## Cu5Ti5Ta4NbO25 (P2_1)
r²SCAN results
atomic volume: 13.7 Å³/atom